Simulation summary

Crystal & Symmetry & Case & Functional & Remark & Ionization energy [eV] \\
\hline
Sb$_{2}$STe$_{2}$ & - & neutral S-site vacancy (3-fold site) in a sheet, 40-atom host supercell & HSE06 & doubtful: the cells may differ in a second way, such as a distortion that only some of them made, so their differences needn't come from the stated change & 5.59 \\
(100)-oriented ZnTiO$_{3}$ surface & No. 2 & t$_{film}$ = 9.9 Å & r2SCAN & - & 6.81 \\
(001)-oriented RbAuCdS$_{2}$ surface & No. 54 & t$_{film}$ = 10.4 Å & r2SCAN & - & 3.72 \\
(100)-oriented FrNa$_{2}$AsS$_{4}$ surface & No. 121 & t$_{film}$ = 14.4 Å & r2SCAN+D3(BJ) & - & 5.79 \\
K$_{2}$CdSiTe$_{4}$ & - & (100) film, approximately 13 Å thick, indexed in the ordered unit cell, with S on the outermost Te sites & r2SCAN & - & 5.36 \\
(110)-oriented Ca$_{2}$BiF surface & No. 14 & t$_{film}$ = 10.6 Å & r2SCAN & - & 4.00 \\
(010)-oriented MgInBr$_{3}$ surface & No. 62 & t$_{film}$ = 5.9 Å & PBEsol & - & 6.12 \\
(001)-oriented Ba$_{2}$MgO$_{3}$ surface & No. 15 & t$_{film}$ = 12.5 Å & SG4 & - & 4.02 \\
(010)-oriented K$_{5}$AuCl$_{4}$ surface & No. 12 & t$_{film}$ = 6.7 Å & optPBE-vdW & - & 4.90 \\
ScGeBiTe$_{4}$ & No. 160 & sheet, 1 layer thick & optB88-vdW & doubtful & 5.96 \\
(11$\bar{2}$0)-oriented BaZrO$_{3}$ surface & No. 167 & t$_{film}$ = 5.9 Å & r2SCAN & - & 4.94 \\
K2Li2SnTe4 & Fmm2 & (110) surface, 4.3 Å film & HSE06 & - & 5.75 \\
(100)-oriented AgCd$_{2}$GaS$_{4}$ surface & No. 121 & t$_{film}$ = 5.7 Å & PBEsol & - & 6.10 \\
(110)-oriented MgHgSe$_{2}$ surface & No. 122 & t$_{film}$ = 4.2 Å & r2SCAN & - & 6.11 \\
Ga$_{2}$TeSe & - & neutral Te-site vacancy in a sheet, 32-atom host supercell & LDA & - & 5.46 \\
(100)-oriented CrGeO$_{4}$ surface & No. 109 & t$_{film}$ = 9.3 Å & HSE06 & - & 7.35 \\